Compound; System; Theory; Remark; Energy of the heaped or upright form relative to the flat-lying form [eV]
Re_2 cluster on monolayer WS₂; no reaction with the surface; DFT-PBEsol; "the same calculation in r2SCAN+rVV10 missed its lab check; rests on an intact structure that is metastable against reacting with the surface"; -0.71
bismuth cluster containing 5 atoms, supported on iridium(111); no reaction with the surface; r²SCAN+rVV10; "this method missed its lab check; a larger cell may hold a lower, longer shape"; 3.36